Cs₂F₄Sr (I4/mmm, #139), (001)-plane biaxial strain: -1% by PBEsol+D3(BJ) => energy relative to the unstrained cell 1.375 meV/atom, mean in-plane stress, positive in tension -1.061 GPa
RbKZn2Sb2 (P-3m1) by PET-OMAD-S (machine-learned potential) => volume 31 Å³ per atom